We ran r2SCAN ΔSCF on r2SCAN+rVV10 geometries on a C atom (in a molecule with no bond to the surface; bonded to 3 H and C) of intact adsorbed BuPO3H2 on α-cristobalite SiO2(101) with 4.9 single silanols per nm² (coverage 0.61 per nm²) (remark: its lab check passed, but had no case like this) and found that its core-level C 1s binding energy (from the vacuum level of the adsorbate-free surface, calibrated to one measured line) is 290.35 eV.

When a C atom (bonded to 3 H and N; C-N 1.42 Å; one of 2 alike) of intact adsorbed HfCp(NMe2)3 on (2×2)-O/Ru(0001) (0.25 ML, hcp hollow) (coverage 0.99 × 10¹⁴ cm⁻²) is calculated with RPBE ΔSCF on r2SCAN+rVV10 geometries (remark: its lab check passed, but had no case like this), the core-level C 1s binding energy (from the Fermi level, calibrated to one measured line) is 285.00 eV.

We ran HSE06 ΔSCF on r2SCAN+rVV10 geometries on a C atom (bonded to 3 H and In; C-In 2.16 Å) of intact adsorbed InMe3 on pristine (1̄11) facet of m-HfO₂ (coverage 0.76 × 10¹⁴ cm⁻²) (remark: its lab check passed, but had no case like this) and found that its core-level C 1s binding energy (from the vacuum level of the adsorbate-free surface, calibrated to one measured line) is 288.62 eV.

We ran r2SCAN ΔSCF on r2SCAN+rVV10 geometries on a C atom (bonded to O and 2 C) of intact adsorbed acetone on Mo(110) with half a monolayer of O adsorbed at three-fold hollows in a (2×1) pattern (coverage 0.89 × 10¹⁴ cm⁻²) and found that its core-level C 1s binding energy (from the Fermi level, calibrated to one measured line) is 285.59 eV.

When a C atom (in C4H12NSi; bonded to 3 H and C; one of 2 alike) of the adsorbed product of the step Si-H* + SiH2(NEt2)2 → Si-SiH2(NEt2)* + HNEt2 on Si(100)-(2×1), with one H on each dimer atom (coverage 0.85 per nm²) is calculated with r2SCAN ΔSCF on r2SCAN+rVV10 geometries (remark: its lab check passed, but had no case like this; the product may have lower forms), the core-level C 1s binding energy (from the vacuum level of the adsorbate-free surface, calibrated to one measured line) is 289.44 eV.

We ran PBEsol ΔSCF on r2SCAN+rVV10 geometries on a C atom (bonded to 3 H and O) of intact adsorbed MeOH on amorphous Al₂O₃ surface with OH at an areal density of 7.2 nm⁻² (coverage 0.90 × 10¹⁴ cm⁻²) (remark: one small patch, and a learned potential made the glass; the surface is metastable, as it has a lower form) and found that its core-level C 1s binding energy (from the vacuum level of the adsorbate-free surface, calibrated to one measured line) is 292.38 eV.